First-principles data

compound; case; method; remark; TS energy relative to separated reactants [eV]; activation barrier relative to the adsorbed state [eV]; inhibitor-induced shift in transition-state energy (inhibited minus uninhibited surface, each at its best site) [eV]
methylated amorphous SiO₂ as a model for SiOCH, with 2.8 Si–CH₃ nm⁻² and 1.4 OH nm⁻²; "reaction O-H* + Ru(dmbd)(CO)3 → O-Ru(CO)3(dmbd·H)* (Ru(dmbd)(CO)3 = tricarbonyl(2,3-dimethylbutadiene)ruthenium) at a full inhibitor layer of acetic acid (bound by AcOH + OH* → C2H3O2* + H2O; 0.7 per nm²), 1.45 nm² cell"; rev-vdW-DF2//r2SCAN+rVV10; "not checked against measurements; an unconfirmed saddle; one patch of a glass that a learned potential made; the slab may have a lower form"; 1.80; 2.32; 1.21